First-principles data

According to vdW-DF2, CaScZn4 (Pmmm) (-2% biaxial strain in the (001) plane) has an electronic density of states near the Fermi level (within about 0.2 eV) of 0.645 states/eV per atom, a strain energy of 5.759 meV atom⁻¹ and a mean in-plane stress (negative in compression) of -2.147 GPa.

At the DFT (PBEsol) level, IrPdSc<sub>2</sub> (P4/mmm) shows an electronic density of states near the Fermi level (within about 0.2 eV) of 0.490 states/eV per atom, an average electron speed at the Fermi level of 5.462 10⁵ m/s, a polycrystalline shear modulus in the Voigt-Reuss-Hill approximation of 50.94 GPa, an isotropic Young's modulus in the Voigt–Reuss–Hill (VRH) scheme of 137.1 GPa, an elastic tensor component C<sub>11</sub> of 206.2 GPa and an elastic tensor component C<sub>12</sub> of 107.4 GPa.

At the DFT (r2SCAN) level, BRu<sub>3</sub>Ti (Pm-3m) shows an electronic density of states near the Fermi level (within about 0.2 eV) of 0.480 states/eV per atom, a Drude plasma energy ħω_p averaged over directions of 4.274 eV and a direction-averaged ρλ of 13.39 10⁻¹⁶ Ω m².

At the DFT (r2SCAN) level, Ba<sub>2</sub>O<sub>6</sub>SnTa (P4/mmm) (uniaxial strain ε = -1.5% along [110]) shows an electronic density of states near the Fermi level (within about 0.2 eV) of 0.107 states/eV per atom, a strain energy of 2.304 meV atom⁻¹ and a longitudinal stress in uniaxial tension (+) or compression (−) of -3.385 GPa.

At the DFT (r2SCAN) level, CuTi<sub>4</sub>Zr (P4/mmm) shows an electronic density of states near the Fermi level (within about 0.2 eV) of 0.942 states/eV per atom, a Drude plasma energy ħω_p averaged over directions of 3.183 eV, a Drude ħω_p (ab-plane component) of 3.254 eV, a c-axis Drude plasma frequency of 3.035 eV, a direction-averaged ρλ of 15.74 10⁻¹⁶ Ω m² and an in-plane ρ<sub>0</sub> × λ (⊥ c) of 14.55 10⁻¹⁶ Ω m².

According to r2SCAN+SOC, CNTiZr (R3m) has an electronic density of states near the Fermi level (within about 0.2 eV) of 0.296 states/eV per atom and an average electron speed at the Fermi level of 6.771 10⁵ m/s.

According to DFT (PBEsol), Ti2WAl3 (R-3m) has an electronic density of states near the Fermi level (within about 0.2 eV) of 0.752 states/eV per atom, a polycrystalline shear modulus in the Voigt-Reuss-Hill approximation of 97.59 GPa, an isotropic Young's modulus in the Voigt–Reuss–Hill (VRH) scheme of 239.0 GPa, an elastic tensor component C<sub>11</sub> of 258.1 GPa, an elastic tensor component C<sub>12</sub> of 78.21 GPa and an elastic tensor component C<sub>13</sub> of 84.66 GPa.

At the DFT (r2SCAN) level, BaInIrZn (R3m) shows an electronic density of states near the Fermi level (within about 0.2 eV) of 0.651 states/eV per atom, an average electron speed at the Fermi level of 3.624 10⁵ m/s, a Drude plasma energy ħω_p averaged over directions of 3.633 eV, a Drude ħω_p (ab-plane component) of 4.117 eV, a c-axis Drude plasma frequency of 2.386 eV and a direction-averaged ρλ of 19.07 10⁻¹⁶ Ω m².

At the HSE06+D3(BJ) level, HfSe<sub>2</sub>SnTe<sub>2</sub> (P-3m1) (-3.6% [0001] uniaxial strain, lateral dimensions fixed) shows an electronic density of states near the Fermi level (within about 0.2 eV) of 0.130 states/eV per atom.

According to AM05+SOC, Heusler Co<sub>2</sub>FeGe (uniaxial strain ε = +0.8% along [111]) has an electronic density of states near the Fermi level (within about 0.2 eV) of 1.097 states/eV per atom, a largest on-site spin moment of 2.796 Bohr magnetons and a maximum on-site orbital magnetic moment (absolute value) of 0.074 Bohr magnetons.

At the HSEsol+SOC level, rutile-type tungsten dioxide (+1% (100) biaxial strain, out-of-plane dimension fixed) shows an electronic density of states near the Fermi level (within about 0.2 eV) of 0.171 states/eV per atom.

At the DFT (r2SCAN) level, NbTaW4 (Cmmm) shows an electronic density of states near the Fermi level (within about 0.2 eV) of 0.382 states/eV per atom, a Drude plasma energy ħω_p averaged over directions of 6.577 eV and a direction-averaged ρλ of 10.28 10⁻¹⁶ Ω m².